cubic cesium silver copper fluoride Cs4Ag3CuF12 (Im-3m, cubic); r²SCAN+U; average net Bader charge per Cs atom: 0.92 e; average net Bader charge per Ag atom: 1.11 e; average net Bader charge per Cu atom: 1.68 e; average net Bader charge per F atom: -0.73 e
stillwellite-type BaBAsO5; r²SCAN; bulk-to-shear modulus ratio: 1.90; speed of sound (longitudinal): 5.59 km/s; S-wave velocity V_S: 3.11 km/s; Debye-averaged speed of sound: 3.47 km/s; T_D: 431 K; κ_ph,min: 1.1 W/(m K)
triclinic C14H16NiO2P2Se4 (P-1, triclinic); r²SCAN+rVV10; effective mass of holes at an angle of 6° to [101]: 14 m_0; effective mass of holes at an angle of 8° to [10−1]: 25 m_0
cubic Li-Rh-Ga compound LiRh2Ga (Fm-3m, cubic); r²SCAN; interband ε_2 at 0.5 eV: 29; interband ε_2 at 0.75 eV: 16; interband ε_2 at 1 eV: 11; interband ε_2 at 1.25 eV: 13; interband ε_2 at 1.5 eV: 8.2; interband ε_2 at 2 eV: 6.8
Hf2RhGe2 (C2/m); r²SCAN; L*: 77; CIELAB a*: -2; CIE b*: 4; chroma C*: 4
monoclinic radium calcium bromide RaCaBr4 (P2/c, monoclinic); r²SCAN; band gap E_g neglecting spin-orbit coupling (r2SCAN): 5.02 eV
orthorhombic scandium hafnium phosphide Sc3HfP4 (Cmmm, orthorhombic); r²SCAN; mean Sc Bader volume: 10.5 Å³; mean Hf Bader volume: 13.2 Å³; mean P Bader volume: 25.8 Å³
Zr2AuZn (Amm2); r²SCAN; volume: 19.5 Å3/atom
orthorhombic Y-Ni compound Y3Ni2 (Cmmm, orthorhombic); r²SCAN; ΔH_f: -0.28 eV/atom
monoclinic TlCuSbBr6 (C2, monoclinic); r²SCAN+rVV10 shifted to the HSE06 gap; long-wavelength refractive index: 2.34; electronic part of the relative permittivity (ε_el): 5.49; refractive index n (λ = 589 nm): 2.31; static electronic birefringence: 0.232; optical anisotropy Δn (589 nm): 0.667; direct absorption edge (α = 1 μm⁻¹): 1.36 eV
monoclinic Ti-Pd-Zn compound Ti4Pd2Zn5 (P2/m, monoclinic); r²SCAN; bulk modulus: 120 GPa
tetragonal Mo-Rh compound MoRh (P4/mmm, tetragonal); r²SCAN; L*: 85; CIELAB a*: 1; CIE b*: -1; chroma C*: 1
orthorhombic barium magnesium manganese sulfide BaMgMnS3 (Cmcm, orthorhombic); r²SCAN; average net Bader charge per Ba atom: 1.50 e; average net Bader charge per Mg atom: 1.71 e; average net Bader charge per Mn atom: 1.12 e; average net Bader charge per S atom: -1.44 e
hexagonal Hf-Ta-Ru compound Hf2Ta3Ru (P63/mmc, hexagonal); r²SCAN; N(E_F) including spin-orbit coupling: 0.41 per eV per atom; E_coh (SOC): 7.07 eV/atom
SrZn3Al4 (P4/mmm); r²SCAN; interband ε_2 at 3 eV: 21; interband ε_2 at 5 eV: 3.4
triclinic KSiSe3 (P-1, triclinic); r²SCAN+rVV10; hole eff. mass (23° from bc-plane normal): 0.58 m_0; effective mass of holes at an angle of 20° to [10−1]: 2.1 m_0; effective mass of holes at an angle of 7° to [1−11]: 4.7 m_0
cubic Zr-Mo-Fe compound ZrMoFe4 (F-43m, cubic); r²SCAN; plasma frequency ω_p: 3.12 eV; Fermi velocity v_F (rms): 2.51 ×10⁵ m/s; resistivity–mean free path product (ρλ): 13.9 ×10⁻¹⁶ Ω m²; charge-current spin polarization P_j: 10 %
tetragonal Ba-Sr-Cu compound Ba2SrCu2 (P4/mbm, tetragonal); r²SCAN; L*: 77; CIELAB a*: 4; CIE b*: 3; chroma C*: 5
cubic magnesium ruthenium hydride Mg2RuH6 (Fm-3m, cubic); r²SCAN; Ru 4d orbital occupancy per atom: 7.9; normalized first moment of the occupied Ru 4d projected density of states about the VBM: -1.28 eV; H 1s orbital occupancy per atom: 1.3; normalized first moment of the occupied H 1s projected density of states about the VBM: -3.17 eV
rhombohedral zinc beryllium sulfide ZnBeS2 (R3m, rhombohedral); HSE; calculated minimum direct energy gap: 4.49 eV; calculated band gap including spin-orbit coupling: 3.86 eV
ZrNb2Mo (P4/mmm); r²SCAN; Zr 4d orbital occupancy per atom: 3.1; band center ε_4d − E_F of occupied Zr states: -1.48 eV; Nb 4d orbital occupancy per atom: 4.2; band center ε_4d − E_F of occupied Nb states: -1.83 eV; Mo 4d orbital occupancy per atom: 5.3; band center ε_4d − E_F of occupied Mo states: -2.03 eV
monoclinic C4H8N2O (P21/c, monoclinic); r²SCAN+rVV10 shifted to the HSE06 gap; refractive index at 589 nm for light polarized at 14° to a: 1.54; RI at 589 nm (11° from the c axis): 1.68; index of refraction along b at a wavelength of 589 nm: 1.71
hexagonal sodium zinc arsenide NaZn4As3 (P63/mmc, hexagonal); HSE; calculated minimum direct energy gap: 0.40 eV; calculated band gap including spin-orbit coupling: 0.29 eV; calculated direct band gap with SOC: 0.29 eV
cubic Zr-Ga compound Zr3Ga (Pm-3n, cubic); r²SCAN; ε_1 at 633 nm: -6.0; absorptive part ε_2 of the complex permittivity for 633 nm light: 23